Simulation summary

Calculations on holes in CoPSe (cobalt phosphoselenide) (Pbca) with r2SCAN+SOC (remark: The undoped crystal's own electrons and holes change the coefficient by 10 μV/K or more up to 10¹⁹ per cm³ at 900 K, and the second set's often at heavier doping and lower temperature too. Those values hang on the gap, and on giving electrons and holes the same relaxation time. r2SCAN usually makes a gap too narrow. HSE06 gives these bands a gap of 1.45 eV) yield a Seebeck coefficient at 300 K (doping 1e+18 per cm³) of 544 μV/K, a Seebeck coefficient at 300 K (doping 1e+19 per cm³) of 347 μV/K, a Seebeck coefficient at 300 K (doping 1e+20 per cm³) of 164 μV/K and a Seebeck coefficient at 300 K (doping 1e+21 per cm³) of 58 μV/K.